{"compound": "amorphous SiO2 with 4.1 OH per nm²", "system": "RuO4 adsorbed on a full inhibitor layer of benzotriazole (bound by benzotriazole + OH* → C6H4N3* + H2O; 2.1 per nm²), less one molecule per cell,, 1.45 nm² cell", "method": "r²SCAN+rVV10", "remark": "one patch of a glass that a learned potential made; the reference layer relaxed to a lower form; the slab has a lower form", "shortest distance from the molecule's Ru to the surface's O [Å]": 3.17, "height of the precursor's Ru above the undisturbed layer's top heavy atom [Å]": -0.7, "net Bader charge of the adsorbed molecule [e]": -0.03}